Computed values

In3Cu5O4 [Cm], at 6 gigapascals | r2SCAN | maximum first-shell bond length around copper 1.869 angstrom | volume strain εV -6.731 %
Au7Cu3 [C2], -1.5% biaxial strain in the (100) plane | PBE | maximum first-shell bond length around copper 3.106 angstrom | ε⊥ (normal to the (100) plane) 2.570 %